Calculated properties

1. Mo3 S2 Se1 Te3 in Cm, monoclinic, 2D sheet, thickness 1 layer: LDA (remark: doubtful) ionization energy 5.53 eV
2. Al4 Fe1 Ru1 Ti2 in P-4m2, tetragonal: HSE06 volume 13.6 Å³/atom
3. La2 Ru1 Si1 in R3m, rhombohedral, (11-20) slab, film thickness 4.2 Å: PBEsol surface energy 1.03 J/m2
4. C1 Mn2 Zn1 in P6_3/mmc, hexagonal: PBEsol formation energy -0.10 eV/atom
5. Cu6 Pd1 Rh1 in P4/mmm, tetragonal, neutral vacancy on the Pd sublattice (V_Pd), simulation box of 32 atoms: r²SCAN density of states within about 0.4 eV of the Fermi level 0.641 states/eV per atom
6. N2 P1 U2 in P-3m1, trigonal: LDA+SOC density of states within about 0.2 eV of the Fermi level 2.169 states/eV per atom, largest spin moment on one atom 0.419 μB, largest orbital moment on one atom, in size 0.766 μB; vs expt.: ordered moment = 1.7 μB (for U, 4.2 K)
7. Au1 Cu1 Hf1 Ti1 in P4mm, tetragonal: MACE-MPA-0 (machine-learned potential) shear modulus (Hill average) 66.53 GPa, Young's modulus (Hill average) 174.1 GPa, elastic constant C11 208.6 GPa, elastic constant C12 135.0 GPa, elastic constant C13 117.1 GPa, elastic constant C33 208.5 GPa
8. Ca1 Cu1 Mg3 Se5 in Imm2, orthorhombic: HSE06 (remark: doubtful: it includes the strain energy of another functional's geometry) formation energy -1.21 eV/atom
9. RhIr2Te6 in C2/m, (100) surface, 10.0 Å film: TASK density of states within about 0.2 eV of the Fermi level 0.432 states/eV per atom
10. ZrGeSeTe3 in Cmc21: HSE06+D3(BJ) calculated widest gap near the Fermi level 0.952 eV, calculated gap between filled and empty levels 0.952 eV
11. Al4 Cu1 Mo1 in P4/mmm, tetragonal, (101) slab, film thickness 13.5 Å: r2SCAN+SOC (remark: doubtful: the cells may differ in a second way, such as a distortion that only some of them made, so their differences needn't come from the stated change) surface energy 0.98 J/m2
12. Ag2PbMnCl6 in R-3: HSE06 calculated band gap 4.08 eV
13. Ni7 W1 in P-6m2, hexagonal, substitutional Pt impurity at the Ni site (Pt_Ni) (site 2 of 3), 1/21 substitution: r²SCAN (remark: doubtful: it includes the strain energy of another functional's geometry) substitution energy -0.24 eV
14. Nb10 Ti1 in C2/m, monoclinic: MACE-MPA-0 (machine-learned potential) formation energy 0.00 eV/atom
15. Ca2 Ir3 Si1 in R-3m, rhombohedral, neutral vacancy on the Ir sublattice (V_Ir), simulation box of 24 atoms: HSE06 density of states within about 0.4 eV of the Fermi level 0.364 states/eV per atom
16. Rh3ReAs4 in Pm: PET-OMat-S (machine-learned potential) volume 15.9 Å³/atom
17. CaLaPt4In2 in P-6m2, Fe substituting for Pt (next to 3 Ca, 3 In, 1 La and 4 Pt), 1 in 16: r²SCAN (remark: doubtful) substitution energy 2.11 eV
18. In5P3S3 in Pm: HSE06 calculated widest gap near the Fermi level 1.719 eV, calculated gap between filled and empty levels 1.719 eV
19. O12 V1 W4 in I4/mmm, tetragonal, neutral vacancy on the W sublattice (v_W), simulation box of 34 atoms: HISS (remark: doubtful) net spin moment of the cell 1.16 μB, largest spin moment on one atom 0.599 μB
20. B8 Cr3 W3 in P-1, triclinic: PBEsol mean distance from W to its 7 nearest neighbours 2.281 Å
21. Co1 Si1 Zr1 in Pnma, orthorhombic, (100) slab, film thickness 6.4 Å: PBEsol surface energy 2.49 J/m2
22. Co1 Cr1 Nb1 V1 in I4/mmm, tetragonal: PBEsol bulk modulus 215 GPa
23. La1 Sc1 Zn4 in F-43m, cubic, neutral vacancy on the Zn sublattice (V_Zn), simulation box of 24 atoms: LDA density of states within about 0.4 eV of the Fermi level 0.794 states/eV per atom
24. Hf2 Ir1 Pd1 in C2/m, monoclinic: SevenNet-0 (machine-learned potential) (remark: without LO-TO splitting) highest zone-center phonon frequency 160 cm-1
25. C3 Co1 N3 Sr3 in P6_3/m, hexagonal: PBEsol mean electron effective mass 0.94 m_e
26. Ta3Nb2TiC6 in P-1, B substituting for C (next to 2 Nb, 3 Ta and 1 Ti), 1 in 12: PET-OMat-S (machine-learned potential) substitution energy 0.08 eV
27. NaReF6 in Fm-3m, (001) surface, 12.6 Å film: HSE06 ionization energy 7.56 eV
28. Ga1 Sc1 Y1 in P4/nmm, tetragonal, (100) slab, film thickness 8.5 Å: r²SCAN mean distance to the nearest neighbour 2.848 Å, distance between the film's outermost nuclei 6.505 Å, shortest distance between two atoms 2.727 Å
29. Ag1 F1 Ni1 O4 S1 in P-1, triclinic, neutral Ni antisite on the S site (Ni_S), supercell size: 32 atoms, reference: pure elements: r²SCAN formation energy 5.21 eV
30. Ca3InGa in Cmcm, (001) surface, 7.9 Å film: HSE06 (remark: doubtful: it includes the strain energy of another functional's geometry) surface energy 0.65 J/m2
31. Sc2TaNbO8 in I-4: LDA (remark: doubtful: it includes the strain energy of another functional's geometry) formation energy -3.50 eV/atom
32. WIr2Ga in P4/mmm, (110) surface, 6.0 Å film: r²SCAN calculated band gap 0.00 eV